Simulation summary

## CsRbLa2O4 in P-6m2
PBEsol results
elastic stiffness coefficient c13: 32.27 GPa
elastic stiffness coefficient c33: 105.7 GPa
elastic stiffness coefficient c44: 17.32 GPa
median optical transition energy E_med: 8.252 eV
ν_H: 0.305
isotropic aggregate V_P: 4.415 km s⁻¹

## BaAt2 in P-3m1
rev-vdW-DF2 results
elastic stiffness coefficient c13: 7.64 GPa
elastic stiffness coefficient c33: 12.85 GPa
elastic stiffness coefficient c44: 4.95 GPa
ν_H: 0.310

## HfPt2 in I4/mmm
PBEsol results
elastic stiffness coefficient c13: 168.9 GPa
elastic stiffness coefficient c33: 332.0 GPa
elastic stiffness coefficient c44: 76.96 GPa
ν_H: 0.396

## Mn5CoZn4 in P4/mmm
r2SCAN results
elastic stiffness coefficient c13: 88.28 GPa
elastic stiffness coefficient c33: 122.3 GPa
elastic stiffness coefficient c44: 103.6 GPa
largest on-site spin moment: 3.925 μB
ν_H: 0.260
isotropic aggregate V_P: 5.019 km s⁻¹